Computed values

compound; symmetry; case; theory; formation energy E_f [eV]
Pt₄Cu₃Al₃; P3m1, trigonal; neutral Pt vacancy (next to 5 Al, 3 Cu and 3 Pt), 30-atom supercell, elemental reference states; r2SCAN+SOC; 2.3